DFT results

crystal & space group & system & functional & result \\
\hline
W$_2$Pt$_2$TiHf & #44 & in the unit cell of HfTiNi$_2$W$_2$ & TASK & density of states within about 0.2 eV of the Fermi level 0.756 states/eV per atom \\
AgAu$_2$ & #71 & - & DFT (LDA) & density of states within about 0.2 eV of the Fermi level 0.270 states/eV per atom; mean Fermi velocity 11.70 10⁵ m/s \\
SnMoW & #139 & under an applied pressure of 4.5 GPa & AM05 & density of states within about 0.2 eV of the Fermi level 0.309 states/eV per atom \\
Zr$_2$Ge & #140 & - & hybrid DFT (HSE06) & density of states within about 0.2 eV of the Fermi level 0.403 states/eV per atom; shear modulus (Hill average) 97.44 GPa; Young's modulus (Hill average) 233.9 GPa; elastic constant C11 249.2 GPa; elastic constant C12 70.66 GPa; elastic constant C13 68.66 GPa \\